PET-OMAD-S+D3(BJ) (machine-learned potential) predicts that a neutral In vacancy in CuInHfSe4 (space group Imma) (28-atom cell, from the pure elements) has an E$_{f}$ of 3.1 eV.
MS-PBEl predicts that a neutral H interstitial defect (H$_{i}$) in tetragonal Ta$_{5}$AlSi$_{2}$ (tantalum aluminum silicide) (space group I4/mcm) (pure-element reservoirs, 32-atom supercell) (remark: doubtful: it includes the strain energy of another functional's geometry) has an E$_{f}$ of -0.4 eV.
HSE06 hybrid DFT gives a neutral Ba interstitial in BaAlGe (space group P63/mmc) (48-atom cell, from the pure elements) (remark: doubtful: it includes the strain energy of another functional's geometry) an E$_{f}$ of 2.0 eV.
DFT (PBEsol) gives a neutral O interstitial defect (O$_{i}$) in cubic Fr$_{2}$CuF$_{6}$ (francium copper fluoride) (space group Fm$\bar{3}$m) (pure-element reservoirs, 36-atom supercell) (remark: doubtful: the cells may differ in a second way, such as a distortion that only some of them made, so their differences needn't come from the stated change) an E$_{f}$ of 2.6 eV.